DFT results

## amorphous InGaZnO4 of low density (5.53 g/cm³), In atom (bonded to 5 O; to 6 O without the defect; 2.42 Å from the defect) at an O vacancy (charge 0; the missing O was bonded to 1 In, 2 Ga and 1 Zn; nearest metals Zn at 1.5 Å, Ga at 1.7 Å, Ga at 2.3 Å, In at 2.4 Å and Ga at 3.7 Å)
r²SCAN results
remark: such values missed their lab check, which had only other elements; a learned potential made the glass
quadrupole coupling constant C_Q of ¹¹⁵In: -240 MHz
asymmetry parameter of the nuclear quadrupole interaction: 0.69